First-principles data

We ran optB88-vdW//r2SCAN+rVV10 on pentakis(dimethylamido)tantalum adsorbed on a full inhibitor layer of aniline (bound by aniline → C6H6N* + ½ H2; 5.4 per nm²) on clean Cu(111) surface (simulation cell cross-section 1.48 nm²) (remark: not checked against measurements) and found that its energy change on adsorption of the intact molecule (negative if bound) is -0.86 eV.
When HfCl4 adsorbed on a full inhibitor layer of 1-hexyne (bound by BuCCH + OH* → C6H9* + H2O; 5.0 per nm²), less one molecule per cell, on amorphous HfO₂ with 6.7 OH/nm² (simulation cell cross-section 1.19 nm²) is calculated with ωB97M-V//r2SCAN+rVV10 (remark: not checked against measurements; it binds more strongly between the inhibitors; one patch of a glass that a learned potential made), the energy change on adsorption of the intact molecule (negative if bound) is -0.69 eV.